Calculated properties

DFT-r2SCAN predicts that substitutional phosphorus on the selenium site (site 3 of 4) in HgCd3Se4 [No. 6] (with 6.25% phosphorus) (remark: doubtful) has a total spin moment per cell of 0.246 Bohr magnetons and a maximum site-projected spin moment of 0.051 Bohr magnetons. DFT-PBEsol gives the (11-20) surface of CsYMnBr6 [P312] (3.5 Å film) an E_surf of 0.15 J/m². WC gives Ga4BNP4(010) [No. 8] (d_slab = 3.6 Å) a CBM depth below vacuum of 3.63 eV. DFT-PBEsol gives ZnBaO2(100) [No. 33] (d_slab = 15.8 Å) an E_surf of 0.46 J/m². DFT (LDA) gives NaSi6 [Cmcm] a N(E) within ~0.4 eV of EF of 0.238 states/eV per atom. DFT-r2SCAN predicts that substitutional vanadium on the tellurium site in MnLi2TeO6 [No. 146] (1 out of 4) has a total spin moment per cell of 11 Bohr magnetons and a maximum site-projected spin moment of 2.608 Bohr magnetons. HSE12s predicts that Al3NiTi2(10-10) [No. 194] (d_slab = 8.8 Å) has a N(E) within ~0.2 eV of EF of 0.373 states/eV per atom, a spin polarisation in the vicinity of the Fermi level of -26.35 % and a maximum site-projected spin moment of 1.188 Bohr magnetons. mBEEF gives substitutional tantalum on the bismuth site in rhombohedral FeBiO3 [No. 161] (1 out of 8) (remark: doubtful: it includes the strain energy of another functional's geometry) a substitutional energy of -3.32 eV. DFT-r2SCAN gives a neutral Ge vacancy (4-fold site) in Sr2Ni4AlGe3 [P-4m2] (30-atom cell) a mean radial displacement of the defect's first coordination shell (positive outward) of 0.134 Å and a maximum host-atom displacement Δr_max of 0.142 Å. DFT-HSE06 predicts that substitutional silver on the niobium site in NbS [No. 156] (1 out of 18) has a N(E) within ~0.4 eV of EF of 0.455 states/eV per atom. DFT-r2SCAN predicts that the (100) surface of ZrTi4Ir [C2/m] (12.1 Å film) has an E_surf of 2.44 J/m². DFT (LDA) gives Rh2CrTe4(001) [No. 12] (d_slab = 17.8 Å) a N(E) within ~0.2 eV of EF of 0.791 states/eV per atom, a spin polarisation in the vicinity of the Fermi level of -2.22 % and a maximum site-projected spin moment of 2.405 Bohr magnetons. PET-OMAD-S (machine-learned potential) gives substitutional phosphorus on the sulfur site (site 2 of 3) in enargite (Cu3AsS4) (1 out of 16) a substitutional energy of 0.75 eV. DFT-PBEsol gives a neutral vacancy on the gallium sublattice (next to 2 As and 2 Sb) in Ga4PAs2Sb [No. 38] (32 atoms per supercell, pure elements as reference) an E_f of 1.60 eV. r²SCAN+D3(BJ) gives neutral interstitial tantalum in Ta2Hf2Se7Te [No. 6] (24-site supercell) a maximum host-atom displacement Δr_max of 0.499 Å. r²SCAN+SOC predicts that the (010) surface of Pd2Cu3Ga8 [Cmmm] (18.4 Å film) (remark: doubtful: it includes the strain energy of another functional's geometry) has an E_surf of 1.14 J/m².